{"formula": "PtNiMnV(111) slab", "sg": "Pmmm", "case": "PtNiMnV termination above PtNiMnV", "xc": "r²SCAN", "outer atoms move out from slab middle (Mn) [Å]": 0.05, "outer atoms move out from slab middle (Ni) [Å]": -0.09, "outer atoms move out from slab middle (Pt) [Å]": -0.02, "outer atoms move out from slab middle (V) [Å]": -0.02}